Computed values

With r²SCAN on HSE06 geometries, we obtain for the N_O-Cl_O complex in monoclinic zirconium(IV) oxide (charge -1, spin 1/2, on the O site with 4 Zr at a mean 2.21 Å and the O site with 3 Zr at a mean 2.09 Å, about C1 symmetry, nucleus: O with 4 Zr at 2.15 to 2.28 Å, 3.75 Å from the atom with the most spin) a net spin on the atom (in its Voronoi cell) of 0.023 electrons.
Calculations on the H_i-Hf_La complex in A-type lanthanum sesquioxide (charge -1, spin 1/2, about Cs symmetry, nucleus: La with 7 O at 2.34 to 2.76 Å, 3.75 Å from the atom with the most spin) with PBEsol on HSE06 geometries (remark: a lower, rearranged state exists; the cell is far too small for this state) yield a net spin on the atom (in its Voronoi cell) of 0.083 electrons.
With HSE06, we obtain for the Nb_Hf-La_Hf complex in monoclinic hafnium(IV) oxide (#14) (charge -1, spin 1/2, about C1 symmetry, nucleus: La with 7 O at 2.25 to 2.44 Å, part of the defect, 3.34 Å from the atom with the most spin) a net spin on the atom (in its Voronoi cell) of 0.001 electrons and a net f spin on the atom (in its PAW sphere) of 0.001 electrons.
With r²SCAN on HSE06 geometries, we obtain for Al on Zr's site next to Ta on Hf's site in HfZrO4 (Pc) (polar orthorhombic phase, Hf and Zr in alternate (001) planes, charge +1, spin 1/2, about C1 symmetry, nucleus: Zr with 7 O at 2.04 to 2.30 Å, 3.67 Å from the atom with the most spin) (remark: a lower, rearranged state exists) a net spin on the atom (in its Voronoi cell) of -0.001 electrons.
Calculations on Te on P's site next to interstitial H in zinc-blende GaP (F-43m) (charge +1, spin 1/2, about Cs symmetry, nucleus: P with 1 H at 1.50 Å and 4 Ga at 2.36 to 2.62 Å, 2.62 Å from the atom with the most spin) with PBEsol on HSE06 geometries (remark: this charge is never the stable one) yield a net spin on the atom (in its Voronoi cell) of 0.094 electrons.
Calculations on a Va_O center in zircon-type ZrSiO4 (charge +1, spin 1/2, about Cs symmetry, nucleus: Si with 3 O at 1.61 Å, with the most spin) with PBEsol on HSE06 geometries (remark: this charge is never the stable one) yield a net spin on the atom (in its Voronoi cell) of 0.481 electrons.
With DD-PBE0 on HSE06 geometries, we obtain for Ga on As's site next to O on As's site in zinc-blende GaAs (F-43m) (charge 0, spin 1/2, about C1 symmetry, nucleus: Ga with 4 Ga at 2.37 to 2.50 Å, part of the defect and with the most spin) a net spin on the atom (in its Voronoi cell) of 0.222 electrons.
Calculations on the S_C-Mg_C complex in cubic diamond (carbon) (charge -1, spin 1/2, about Cs symmetry, nucleus: S with 3 C at 1.71 to 1.84 Å and 1 Mg at 2.12 Å, part of the defect and with the most spin) with DD-PBE0 on HSE06 geometries (remark: this charge is never the stable one; probably depends on the cell's size) yield a net spin on the atom (in its Voronoi cell) of 0.232 electrons.
Calculations on an Ag_Ti center in tetragonal strontium titanium trioxide (charge -2, spin 1/2, about Ci symmetry, nucleus: Ti with 6 O at 1.80 to 2.02 Å, 3.89 Å from the atom with the most spin, mean of 2 alike) with HSE06 (remark: some of the distortion may be the host's own) yield a net spin on the atom (in its Voronoi cell) of 0.011 electrons, a net s spin on the atom (in its PAW sphere) of 0.001 electrons, a net p spin on the atom (in its PAW sphere) of 0.003 electrons and a net d spin on the atom (in its PAW sphere) of 0.012 electrons.
Calculations on Al on Sn's site next to F on O's site in rutile SnO2 (P42/mnm) (charge +1, spin 1/2, about Cs symmetry, nucleus: F with 2 Sn at 2.18 to 2.19 Å and 1 Al at 2.21 Å, part of the defect, 2.98 Å from the atom with the most spin) with HSE06 yield a net spin on the atom (in its Voronoi cell) of -0.001 electrons and a net p spin on the atom (in its PAW sphere) of -0.001 electrons.
Calculations on P on Ge's site next to a vacancy of Ge in diamond-cubic Ge (Fd-3m) (at the measured lattice, charge 0, spin 1/2, about Cs symmetry, nucleus: Ge with 4 Ge at 2.44 to 2.49 Å, 5.86 Å from the atom with the most spin, mean of 2 alike) with HSE06 (remark: probably depends on the cell's size; sensitive to the k-mesh) yield a net spin on the atom (in its Voronoi cell) of 0.037 electrons, a net s spin on the atom (in its PAW sphere) of 0.003 electrons and a net p spin on the atom (in its PAW sphere) of 0.021 electrons.
Calculations on the Se_Si-Se_Si complex in diamond cubic elemental silicon (charge +1, spin 1/2, about D3d symmetry, nucleus: Si with 4 Si at 2.35 to 2.36 Å, 4.45 Å from the atom with the most spin, mean of 6 alike) with r²SCAN on HSE06 geometries (remark: probably depends on the cell's size; sensitive to the k-mesh) yield a net spin on the atom (in its Voronoi cell) of 0.002 electrons.
Calculations on a Pd_Zn center in wurtzite zinc monoxide (#186) (charge -1, spin 1/2, about Cs symmetry, nucleus: Pd with 3 O at 2.10 to 2.31 Å, part of the defect and with the most spin) with PBEsol on HSE06 geometries yield a net spin on the atom (in its Voronoi cell) of 0.612 electrons.
With HSE06, we obtain for the Va_In-O_P complex in cubic indium monophosphide (#216) (charge -1, spin 1/2, about Cs symmetry, nucleus: In with 4 P at 2.55 to 2.57 Å, 2.55 Å from the atom with the most spin) a net spin on the atom (in its Voronoi cell) of 0.002 electrons, a net s spin on the atom (in its PAW sphere) of -0.004 electrons, a net p spin on the atom (in its PAW sphere) of -0.007 electrons and a net d spin on the atom (in its PAW sphere) of 0.009 electrons.
Calculations on the Y_Al-Hf_Al complex in 2H-aluminium nitride (charge -1, spin 1, about Cs symmetry, nucleus: Hf with 5 N at 2.08 to 2.85 Å, part of the defect and with the most spin) with r²SCAN on HSE06 geometries yield a net spin on the atom (in its Voronoi cell) of 0.635 electrons.
With HSE06, we obtain for P on Si's site next to P on Si's site in HfSiO4 (I41/amd) (charge -1, spin 1/2, about C1 symmetry, nucleus: Hf with 8 O at 2.11 to 2.34 Å, 3.78 Å from the atom with the most spin) (remark: this charge is never the stable one) a net spin on the atom (in its Voronoi cell) of 0.018 electrons, a net p spin on the atom (in its PAW sphere) of 0.001 electrons and a net d spin on the atom (in its PAW sphere) of 0.017 electrons.
With DD-PBE0 on HSE06 geometries, we obtain for a Se_Si center in zinc blende SiGe (an ordered alloy, charge +1, spin 1/2, about Td symmetry, nucleus: Ge with 3 Si at 2.38 to 2.39 Å and 1 Se at 2.60 Å, with the most spin, mean of 4 alike) a net spin on the atom (in its Voronoi cell) of 0.116 electrons.
Calculations on the Si_C-Cl_C complex in 4H-carborundum (4H polytype, charge +2, spin 1/2, on the hexagonal site of C and the quasi-cubic site of C, about Cs symmetry, nucleus: Si with 4 Si at 2.13 to 2.17 Å, part of the defect, 3.41 Å from the atom with the most spin) with PBEsol on HSE06 geometries yield a net spin on the atom (in its Voronoi cell) of 0.000 electrons.
With PBEsol on HSE06 geometries, we obtain for Y on Ge's site in alpha-quartz GeO2 (P3121) (charge +2, spin 3/2, about C1 symmetry, nucleus: Y with 7 O at 1.98 to 2.81 Å, part of the defect, 3.3 Å from the atom with the most spin) (remark: a lower, rearranged state exists; a state with opposed spins is lower; the ground state is unsure) a net spin on the atom (in its Voronoi cell) of -0.017 electrons.
With DD-PBE0 on HSE06 geometries, we obtain for Os on Si's site in alpha-quartz SiO2 (P3221) (charge +2, spin 1, about C2 symmetry, nucleus: Os with 4 O at 1.77 to 1.78 Å, part of the defect and with the most spin) (remark: the ground state is unsure) a net spin on the atom (in its Voronoi cell) of 1.157 electrons.
Calculations on a Ta_Al center in α-aluminum(III) oxide (charge 0, spin 1, about C3 symmetry, nucleus: Ta with 6 O at 2.04 to 2.12 Å, part of the defect and with the most spin) with PBEsol on HSE06 geometries yield a net spin on the atom (in its Voronoi cell) of 1.338 electrons.
Calculations on a Sb_Y center in cubic yttrium sesquioxide (charge +1, spin 1/2, on the Y site with 6 O at a mean 2.28 Å, about C3 symmetry, nucleus: Y with 6 O at 2.24 to 2.33 Å, 4.01 Å from the atom with the most spin, mean of 3 alike) with r²SCAN on HSE06 geometries (remark: this charge is never the stable one) yield a net spin on the atom (in its Voronoi cell) of 0.004 electrons.
Calculations on an Ag_Ga center in β-gallium sesquioxide (charge +1, spin 1/2, on the Ga site with 6 O at a mean 2.00 Å, about C1 symmetry, nucleus: Ag with 6 O at 1.98 to 2.22 Å, part of the defect, 2.15 Å from the atom with the most spin) with DD-PBE0 on HSE06 geometries yield a net spin on the atom (in its Voronoi cell) of 0.305 electrons.
With r²SCAN on HSE06 geometries, we obtain for the Mn_Ga-In_Ga complex in hexagonal gallium mononitride (charge +2, spin 1, about C1 symmetry, nucleus: Mn with 4 N at 1.78 to 1.82 Å, part of the defect and with the most spin) a net spin on the atom (in its Voronoi cell) of 1.969 electrons.